Ti3Mo3Ge2Si in P-62m / optPBE-vdW / DOS within ~0.2 eV of EF: 0.842 states/eV per atom
Ti6Ir5 in Cmmm, (0 1 0) surface, film 6.3 angstroms in thickness / r²SCAN / DOS within ~0.2 eV of EF: 0.582 states/eV per atom
MgHfBi, (100) film, about 11 Å thick ({110} on the underlying tetragonal axes), with Hg for the outermost Mg / r²SCAN / DOS within ~0.2 eV of EF: 0.357 states/eV per atom
Zr6InC in R-3, (11-20) surface, 8.5 Å film / r²SCAN+SOC / DOS within ~0.2 eV of EF: 1.102 states/eV per atom